Calculated properties

Ga₂AsSb (P2₁), (1 0 0) surface, slab thickness = 11.4 Å by r2SCAN -> specific surface energy 0.19 J/m2
CaYAuGe (F4̄3m), (1 1 0) surface, slab thickness = 7.5 Å by HSE06 (remark: doubtful: it includes the strain energy of another functional's geometry) -> specific surface energy 0.81 J/m2
MgCrF₆ (P312), (112̄0) surface, slab thickness = 7.2 Å by PBEsol -> specific surface energy 0.87 J/m2
Ca₆ZnAl (I4/mmm), (1 0 0) surface, slab thickness = 7.9 Å by PET-OMat-S (machine-learned potential) -> specific surface energy 0.47 J/m2